Calculated properties

Calculations on acac* + H2O* → Hacac* + OH* on Ru(0001) (Hacac: acetylacetone (enol), acac: acetylacetonate) with harmonic transition-state theory on optB88-vdW//rev-vdW-DF2 (remark: the same calculation in rev-vdW-DF2 missed its lab check on barriers) yield a log₁₀(k_1/s⁻¹), forward step, per site with θ = 1 for each adsorbed reactant, T = 200 °C of 11.0, a log₁₀(k_1/s⁻¹), forward step, per site with θ = 1 for each adsorbed reactant, T = 300 °C of 11.1, a log₁₀(k_1/s⁻¹), forward step, per site with θ = 1 for each adsorbed reactant, T = 400 °C of 11.2 and a log10 of the reverse rate constant in s⁻¹ at 300 °C, per site at unit coverages of 12.7.
Calculations on the reaction TiCl2* → TiCl* + Cl* on Si-terminated C49-TiSi2(021) (axes a < c < b) with harmonic transition-state theory on optB88-vdW//rev-vdW-DF2 (remark: the same calculation in rev-vdW-DF2 missed its lab check on barriers) yield a log₁₀ of the forward rate constant k_f (s⁻¹) at 200 °C of 9.9, a log₁₀ of the forward rate constant k_f (s⁻¹) at 300 °C of 10.4, a log₁₀ of the forward rate constant k_f (s⁻¹) at 400 °C of 10.7 and a log10 of the reverse rate constant in s⁻¹ at 300 °C, per site at unit coverages of 7.8.
Calculations on the splitting of surface-bound NH into hydrogen and nitrogen adatoms on the (111) face of iridium already carrying 5.8 NH per square nanometer (A = 1.03 nm²) with harmonic transition-state theory on rev-vdW-DF2 (remark: this method missed its lab check on clean surfaces' barriers; the layer rearranges into a higher form than its reference, and a lower one may exist) yield a log₁₀ of the forward rate constant k_f (s⁻¹) at 200 °C of 4.5, a log₁₀ of the forward rate constant k_f (s⁻¹) at 300 °C of 6.0, a log₁₀ of the forward rate constant k_f (s⁻¹) at 400 °C of 7.1 and a log10 of the reverse rate constant in s⁻¹ at 300 °C, per site at unit coverages of 5.0.
With harmonic transition-state theory on rev-vdW-DF2, we obtain for the reaction AlH2(dmap)* → AlH(dmap)* + H* on Al-terminated θ-CuAl2(001) (dmap: 1-dimethylamino-2-propoxide) (remark: this method missed its lab check on barriers) a log₁₀ of the forward rate constant k_f (s⁻¹) at 200 °C of 7.2, a log₁₀ of the forward rate constant k_f (s⁻¹) at 300 °C of 8.4, a log₁₀ of the forward rate constant k_f (s⁻¹) at 400 °C of 9.2, a log10 of the reverse rate constant in s⁻¹ at 300 °C, per site at unit coverages of 10.3 and a log10 of the reactive sticking coefficient at 300 °C of 0.0.
Calculations on the reaction SiClN(CH3)2* → N(CH3)2* + SiCl* on Si-terminated tetragonal WSi2(112) with harmonic transition-state theory on RPBE//rev-vdW-DF2 yield a log₁₀ of the forward rate constant k_f (s⁻¹) at 200 °C of 12.8, a log₁₀ of the forward rate constant k_f (s⁻¹) at 300 °C of 12.9, a log₁₀ of the forward rate constant k_f (s⁻¹) at 400 °C of 12.9 and a log10 of the reverse rate constant in s⁻¹ at 300 °C, per site at unit coverages of 8.4.
With harmonic transition-state theory on r²SCAN+rVV10//rev-vdW-DF2, we obtain for the H-transfer step from adsorbed CH2C(CH)O to the Rh(111) surface, CH2C(CH)O* → CH2C(C)O* + H* (remark: the same calculation in rev-vdW-DF2 missed its lab check on barriers; the slab's lower magnetic state isn't used) a log₁₀ of the forward rate constant k_f (s⁻¹) at 200 °C of 9.2, a log₁₀ of the forward rate constant k_f (s⁻¹) at 300 °C of 10.0, a log₁₀ of the forward rate constant k_f (s⁻¹) at 400 °C of 10.6 and a log10 of the reverse rate constant in s⁻¹ at 300 °C, per site at unit coverages of 7.8.
Calculations on the H-transfer step from adsorbed C2H4 to the Cu(111) surface, C2H4* → CH2CH* + H* with harmonic transition-state theory on r²SCAN+rVV10//rev-vdW-DF2 (remark: the same calculation in rev-vdW-DF2 missed its lab check on barriers) yield a log₁₀ of the forward rate constant k_f (s⁻¹) at 200 °C of 0.4, a log₁₀ of the forward rate constant k_f (s⁻¹) at 300 °C of 2.5, a log₁₀ of the forward rate constant k_f (s⁻¹) at 400 °C of 4.1, a log10 of the reverse rate constant in s⁻¹ at 300 °C, per site at unit coverages of 6.3 and a log10 of the reactive sticking coefficient at 300 °C of -7.7.
With harmonic transition-state theory on rev-vdW-DF2, we obtain for the reaction Nb(Cp)* → Nb* + (Cp)* on Si-terminated NbSi2(10-12) (remark: this method missed its lab check on barriers; a much lower path may exist; DFT didn't follow the whole path) a log₁₀ of the forward rate constant k_f (s⁻¹) at 200 °C of -19.9, a log₁₀ of the forward rate constant k_f (s⁻¹) at 300 °C of -14.2 and a log₁₀ of the forward rate constant k_f (s⁻¹) at 400 °C of -10.1.
With harmonic transition-state theory on RPBE//rev-vdW-DF2, we obtain for splitting of chemisorbed CHCHC into adsorbed CCHC and a hydrogen adatom on Al-terminated Al3Ti(110) a log₁₀ of the forward rate constant k_f (s⁻¹) at 200 °C of 2.0, a log₁₀ of the forward rate constant k_f (s⁻¹) at 300 °C of 4.0, a log₁₀ of the forward rate constant k_f (s⁻¹) at 400 °C of 5.4 and a log10 of the reverse rate constant in s⁻¹ at 300 °C, per site at unit coverages of 6.6.
With harmonic transition-state theory on optB88-vdW//rev-vdW-DF2, we obtain for the F-transfer step from adsorbed MoO2F2 to the Mo(110) surface, MoO2F2* → MoO2F* + F* (remark: the same calculation in rev-vdW-DF2 missed its lab check on barriers; the saddle has no imaginary mode on a rigid slab; it probably has a faster way to split) a log₁₀ of the forward rate constant k_f (s⁻¹) at 200 °C of 8.7, a log₁₀ of the forward rate constant k_f (s⁻¹) at 300 °C of 9.4, a log₁₀ of the forward rate constant k_f (s⁻¹) at 400 °C of 10.0, a log10 of the reverse rate constant in s⁻¹ at 300 °C, per site at unit coverages of 6.3 and a log10 of the reactive sticking coefficient at 300 °C of 0.0.
With harmonic transition-state theory on r²SCAN+rVV10//rev-vdW-DF2, we obtain for the surface reaction SiH3CH3* → SiH2CH3* + H* on the Si-terminated PtSi(011) surface (axes b < a < c) (remark: the same calculation in rev-vdW-DF2 missed its lab check on barriers) a log₁₀ of the forward rate constant k_f (s⁻¹) at 200 °C of 9.8, a log₁₀ of the forward rate constant k_f (s⁻¹) at 300 °C of 10.1, a log₁₀ of the forward rate constant k_f (s⁻¹) at 400 °C of 10.4, a log10 of the reverse rate constant in s⁻¹ at 300 °C, per site at unit coverages of -3.2 and a log10 of the reactive sticking coefficient at 300 °C of -2.0.
With harmonic transition-state theory on rev-vdW-DF2, we obtain for the reaction AlH2(Cp)* → AlH(Cp)* + H* on Al/Ni-terminated NiAl(110) (remark: this method missed its lab check on barriers; no saddle, as the path falls straight to the products) a log₁₀ of the forward rate constant k_f (s⁻¹) at 200 °C of 11.3, a log₁₀ of the forward rate constant k_f (s⁻¹) at 300 °C of 11.4, a log₁₀ of the forward rate constant k_f (s⁻¹) at 400 °C of 11.4, a log10 of the reverse rate constant in s⁻¹ at 300 °C, per site at unit coverages of 10.6 and a log10 of the reactive sticking coefficient at 300 °C of 0.0.
Calculations on COH* → OH* + C* on Si-terminated Mo5Si3(110) with harmonic transition-state theory on RPBE//rev-vdW-DF2 yield a log₁₀ of the forward rate constant k_f (s⁻¹) at 200 °C of -2.0, a log₁₀ of the forward rate constant k_f (s⁻¹) at 300 °C of 0.6, a log₁₀ of the forward rate constant k_f (s⁻¹) at 400 °C of 2.3 and a log10 of the reverse rate constant in s⁻¹ at 300 °C, per site at unit coverages of 0.4.
Calculations on the reaction TaNI2* → TaNI* + I* on N-terminated ε-TaN(10-11) with harmonic transition-state theory on r²SCAN+rVV10//rev-vdW-DF2 (remark: the same calculation in rev-vdW-DF2 missed its lab check on barriers; an earlier saddle may be higher) yield a log₁₀ of the forward rate constant k_f (s⁻¹) at 200 °C of 11.1, a log₁₀ of the forward rate constant k_f (s⁻¹) at 300 °C of 11.3, a log₁₀ of the forward rate constant k_f (s⁻¹) at 400 °C of 11.4 and a log10 of the reverse rate constant in s⁻¹ at 300 °C, per site at unit coverages of 10.5.
With harmonic transition-state theory on rev-vdW-DF2, we obtain for the reaction Ti(N(CH3)2)CpN* + H* → TiCpN* + HN(CH3)2* on N/Ti-terminated TiN(100) (remark: this method missed its lab check on barriers; the saddle is only one stage's, and another may be higher; DFT didn't follow the whole path) a log₁₀(k_1/s⁻¹), forward step, per site with θ = 1 for each adsorbed reactant, T = 200 °C of -1.5, a log₁₀(k_1/s⁻¹), forward step, per site with θ = 1 for each adsorbed reactant, T = 300 °C of 1.4 and a log₁₀(k_1/s⁻¹), forward step, per site with θ = 1 for each adsorbed reactant, T = 400 °C of 3.5.
Calculations on the reaction Si2H6* → 2 SiH3* on Si-terminated tetragonal MoSi2(112) precovered with 16.9 Si per nm² (1.24 nm² cell) with harmonic transition-state theory on RPBE//rev-vdW-DF2 (remark: the surface itself rearranges; the layer rearranges into a lower form than its reference; the layer has a lower arrangement that the search missed; counts from the reactant's rearranged layer; the reactant is unbound in this method, so this means little) yield a log₁₀ of the forward rate constant k_f (s⁻¹) at 200 °C of 2.3, a log₁₀ of the forward rate constant k_f (s⁻¹) at 300 °C of 3.9 and a log₁₀ of the forward rate constant k_f (s⁻¹) at 400 °C of 5.1.
With harmonic transition-state theory on rev-vdW-DF2, we obtain for the reaction CH3CH2C* → CH3CHC* + H* on Mo/N-terminated β-Mo2N(001) (remark: this method missed its lab check on barriers) a log₁₀ of the forward rate constant k_f (s⁻¹) at 200 °C of 10.4, a log₁₀ of the forward rate constant k_f (s⁻¹) at 300 °C of 10.9, a log₁₀ of the forward rate constant k_f (s⁻¹) at 400 °C of 11.3 and a log10 of the reverse rate constant in s⁻¹ at 300 °C, per site at unit coverages of 7.8.
Calculations on the reaction Al(N(CH3)2)2(EtCp)* → Al(N(CH3)2)2* + (EtCp)* on Al/Ir-terminated IrAl(110) with harmonic transition-state theory on r²SCAN+rVV10//rev-vdW-DF2 (remark: the same calculation in rev-vdW-DF2 missed its lab check on barriers) yield a log₁₀ of the forward rate constant k_f (s⁻¹) at 200 °C of 5.5, a log₁₀ of the forward rate constant k_f (s⁻¹) at 300 °C of 7.0, a log₁₀ of the forward rate constant k_f (s⁻¹) at 400 °C of 8.0, a log10 of the reverse rate constant in s⁻¹ at 300 °C, per site at unit coverages of 3.1 and a log10 of the reactive sticking coefficient at 300 °C of 0.0.
Calculations on the reaction SiH3SiH2* → SiH3* + SiH2* on Si-terminated TiSi(210) (axes b < c < a) with harmonic transition-state theory on r²SCAN+rVV10//rev-vdW-DF2 (remark: the same calculation in rev-vdW-DF2 missed its lab check on barriers) yield a log₁₀ of the forward rate constant k_f (s⁻¹) at 200 °C of 2.6, a log₁₀ of the forward rate constant k_f (s⁻¹) at 300 °C of 4.4, a log₁₀ of the forward rate constant k_f (s⁻¹) at 400 °C of 5.7 and a log10 of the reverse rate constant in s⁻¹ at 300 °C, per site at unit coverages of 6.9.
With harmonic transition-state theory on optB88-vdW//rev-vdW-DF2, we obtain for the reaction Al(acac)(CH3)* → Al(acac)* + CH3* on Ni(111) (acac: acetylacetonate) (remark: the same calculation in rev-vdW-DF2 missed its lab check on barriers; the barrier may be too low, as DFT didn't follow the whole path) a log₁₀ of the forward rate constant k_f (s⁻¹) at 200 °C of 2.5, a log₁₀ of the forward rate constant k_f (s⁻¹) at 300 °C of 4.2, a log₁₀ of the forward rate constant k_f (s⁻¹) at 400 °C of 5.4 and a log10 of the reverse rate constant in s⁻¹ at 300 °C, per site at unit coverages of 4.0.
With harmonic transition-state theory on rev-vdW-DF2, we obtain for the elementary step SiH3CH3* → CH3* + SiH3* on CoSi(100) with mixed Co/Si termination (remark: this method missed its lab check on barriers; it probably has a faster way to split) a log₁₀ of the forward rate constant k_f (s⁻¹) at 200 °C of 3.6, a log₁₀ of the forward rate constant k_f (s⁻¹) at 300 °C of 5.2, a log₁₀ of the forward rate constant k_f (s⁻¹) at 400 °C of 6.3, a log10 of the reverse rate constant in s⁻¹ at 300 °C, per site at unit coverages of 5.0 and a log10 of the reactive sticking coefficient at 300 °C of -0.9.
With harmonic transition-state theory on RPBE//rev-vdW-DF2, we obtain for dissociation of adsorbed cyclo[CH(SiH)CHCHCHCH] into adsorbed Cp and adsorbed SiH on Ru/Si-terminated CsCl-type RuSi(110) (remark: the saddle has no imaginary mode on a rigid slab) a log₁₀ of the forward rate constant k_f (s⁻¹) at 200 °C of 5.4, a log₁₀ of the forward rate constant k_f (s⁻¹) at 300 °C of 6.8, a log₁₀ of the forward rate constant k_f (s⁻¹) at 400 °C of 7.7 and a log10 of the reverse rate constant in s⁻¹ at 300 °C, per site at unit coverages of 10.5.
With harmonic transition-state theory on rev-vdW-DF2, we obtain for the reaction Sc(CH3NCH2)(N(CH3)2)* → Sc(N(CH3)2)* + CH3NCH2* on Al/Sc-terminated Al3Sc(111) (remark: this method missed its lab check on barriers) a log₁₀ of the forward rate constant k_f (s⁻¹) at 200 °C of 1.9, a log₁₀ of the forward rate constant k_f (s⁻¹) at 300 °C of 3.8, a log₁₀ of the forward rate constant k_f (s⁻¹) at 400 °C of 5.1 and a log10 of the reverse rate constant in s⁻¹ at 300 °C, per site at unit coverages of 5.9.
With harmonic transition-state theory on r²SCAN+rVV10//rev-vdW-DF2, we obtain for the reaction TaF* → Ta* + F* on Si-terminated TaSi2(10-12) (remark: the same calculation in rev-vdW-DF2 missed its lab check on barriers) a log₁₀ of the forward rate constant k_f (s⁻¹) at 200 °C of -2.6, a log₁₀ of the forward rate constant k_f (s⁻¹) at 300 °C of 0.1, a log₁₀ of the forward rate constant k_f (s⁻¹) at 400 °C of 2.1 and a log10 of the reverse rate constant in s⁻¹ at 300 °C, per site at unit coverages of 13.1.